Computed values

1. IrLa6Te2 (P31m, no. 157), neutral Vac_Te, 27-atom cell: DFT-r2SCAN N(E) within ~0.4 eV of EF 1.082 states/eV per atom